Simulation summary

compound, space group, functional, remark, magnetic moment [μB per atom]
SrNb2O4, "Pbcm, no. 57", DFT-HSE06, -, 0.00
Nb2CS MAX phase, P63/mmc, DFT-r2SCAN, -, 0.00
CdInSbTe, "Pmm2, no. 25", HSEsol, -, 0.00
Rb2Ge2S5, "C2/c, no. 15", r2SCANh, -, 0.00
TbCuOS, "P4/nmm, no. 129", DFT-r2SCAN, 4f moments left out, 0.00
CaGa12O19, "P6_3mc, no. 186", DFT-r2SCAN, -, 0.00
double perovskite Ba2NiMoO6, Fm-3m, r2SCAN+rVV10, -, 0.00
YPO4, P21/c, r2SCAN+rVV10, -, 0.00
HfMoN2, "P6_3/mmc, no. 194", DFT-r2SCAN, -, 0.00
Ho2O2(SO4), "C2/c, no. 15", DFT-r2SCAN, 4f moments left out, 0.00
Hf2ZrN4, "C2/m, no. 12", DFT-r2SCAN, -, 0.00
TiW2Ge6, C222, DFT-r2SCAN, -, 0.00
SmFe4Al8, "I4/mmm, no. 139", DFT-r2SCAN, 4f moments left out; the magnetic order is undecided, 0.56
LaZr4N5, "I4/m, no. 87", DFT-r2SCAN, -, 0.00
Sc4Pt3Al16, "P4/mmm, no. 123", DFT-r2SCAN, -, 0.00
B-Ho2O3, -, DFT-r2SCAN, 4f moments left out, 0.00